{"formula": "VZr2N3", "sg": "Amm2", "xc": "PBEsol", "B0 [GPa]": 261}
{"formula": "RuAl7", "sg": "Cmmm", "xc": "PET-MAD-S 1.6 (machine-learned potential)", "B0 [GPa]": 101}
{"formula": "double perovskite TaLaCa2O6", "xc": "MACE-MPA-0+D3(BJ) (machine-learned potential)", "B0 [GPa]": 132}
{"formula": "ZnInGaTe4", "sg": "I-4", "xc": "PBEsol", "B0 [GPa]": 33}
{"formula": "IrPdGe", "sg": "P63mc", "xc": "PBEsol", "B0 [GPa]": 189}
{"formula": "Mg2Cd2ZnSe5", "sg": "Imm2", "xc": "SevenNet-0 (machine-learned potential)", "B0 [GPa]": 47}
{"formula": "Al5P3As2", "sg": "I-4m2", "xc": "PET-OMat-S (machine-learned potential)", "B0 [GPa]": 76}
{"formula": "AuCoBa2N", "sg": "P4/mmm", "xc": "PET-OMat-S (machine-learned potential)", "B0 [GPa]": 62}
{"formula": "ScMoCr4", "sg": "F-43m", "xc": "PBEsol", "B0 [GPa]": 220}
{"formula": "Pd2LaCaSb2", "sg": "P-3m1", "xc": "HSE06", "B0 [GPa]": 69}
{"formula": "ZnTiZr", "sg": "I4mm", "xc": "PBEsol", "B0 [GPa]": 112}
{"formula": "Y2MgSiO6", "sg": "R-3", "xc": "PBEsol", "B0 [GPa]": 171}
{"formula": "La2K2SSe3", "sg": "P3m1", "xc": "SevenNet-0+D3(BJ) (machine-learned potential)", "B0 [GPa]": 37}
{"formula": "AlZnIrTi", "sg": "F-43m", "xc": "PET-MAD-S 1.6 (machine-learned potential)", "B0 [GPa]": 162}
{"formula": "GaCdLiTe3", "sg": "Cm", "xc": "PBEsol", "B0 [GPa]": 32}
{"formula": "PtFrH", "sg": "Cmcm", "xc": "BEEF-vdW", "B0 [GPa]": 19}
{"formula": "MgCaGe", "sg": "P63/mmc", "xc": "r²SCAN", "B0 [GPa]": 44}
{"formula": "half-Heusler LuNiBi", "sg": "F-43m", "xc": "PBEsol", "B0 [GPa]": 95}
{"formula": "SnPb2S3", "sg": "P-3m1", "xc": "PBEsol", "B0 [GPa]": 60}
{"formula": "Sc4Si3Ge", "sg": "Cm", "xc": "PET-OMAD-S (machine-learned potential)", "B0 [GPa]": 100}
{"formula": "SnCuZr", "sg": "P-6m2", "xc": "PBEsol", "B0 [GPa]": 121}
{"formula": "Lu2MgSiO6", "sg": "R-3", "xc": "PBEsol", "B0 [GPa]": 155}
{"formula": "Zn6Se5O", "sg": "P31m", "xc": "PET-MAD-S 1.6+D3(BJ) (machine-learned potential)", "B0 [GPa]": 73}
{"formula": "V2Os", "sg": "P-3m1", "xc": "SevenNet-l3i5 (machine-learned potential)", "B0 [GPa]": 269}
{"formula": "AlIn4As4Sb", "sg": "R3m", "xc": "PET-MAD-S 1.6 (machine-learned potential)", "B0 [GPa]": 55}
{"formula": "Mg5S2Se2Te", "sg": "R3m", "xc": "PET-MAD-S 1.6 (machine-learned potential)", "B0 [GPa]": 48}
{"formula": "IrTl4O4", "sg": "C2/m", "xc": "MACE-MPA-0 (machine-learned potential)", "remark": "doubtful: it relaxed to a cell whose proportions differ from the given one's by over 8%", "B0 [GPa]": 16}
{"formula": "In3Ga3AlAs7", "sg": "R3m", "xc": "PBEsol", "B0 [GPa]": 62}
{"formula": "ZrBi2CaO6", "sg": "R3", "xc": "PBEsol", "B0 [GPa]": 91}
{"formula": "ZrHfSe2Te2", "sg": "Pm", "xc": "rVV10", "B0 [GPa]": 31}
{"formula": "Sr3As2 (strontium arsenide)", "sg": "P-3m1", "xc": "vdW-DF3-opt2", "B0 [GPa]": 35}
{"formula": "Ca2HFCl2", "sg": "P-4m2", "xc": "PBEsol", "B0 [GPa]": 53}